DFT results

unsupported (110) nanosheet comprising 6 cationic layers of t-ZrO2 (P42/nmc), indexed on a 3.6 × 3.6 × 5.2 Å cell, with 2 H2O taken up on each face per 26 Å² cell; r²SCAN+rVV10 (remark: this method missed its lab check; the bare film is only metastable); E_ads per H2O on the clean slab (negative if exothermic): -1.951 eV